Simulation summary

Q: What does r2SCAN with HSE06 band edges give for a carbon dopant on a phosphorus site in B3 aluminium phosphide?
A: The acceptor ionization energy (0/-) is 0.14 eV and the E_c − ε(0/-) is 2.15 eV.

Task: estimate the r2SCAN+rVV10 with HSE06 band edges result for a lithium dopant on a strontium site in Mg2SrSb2 (P-3m1).
Answer: acceptor ionization energy (0/-) 0.04 eV and E_c − ε(0/-) 1.47 eV